First-principles data

amorphous HfO2 with 6.7 OH/nm², reaction OctPO3H2* → OctPO3H2 at a full inhibitor layer of octylphosphonic acid (bound by OctPO3H2 + OH* → PC8H17O3* + H* + H2O; 5.0 per nm²), supercell area of 1.19 nm²; transition-state theory on ωB97M-V//r2SCAN+rVV10 (remark: r2SCAN+rVV10 missed its lab check on layers' densities and losses; from a constrained structure, not a true saddle; one patch of a glass that a learned potential made; with estimated vibrations); Arrhenius E_a,fwd at 250 °C 0.53 eV; log10 of the first-order rate constant of the forward reaction in s⁻¹ at 250 °C 8.4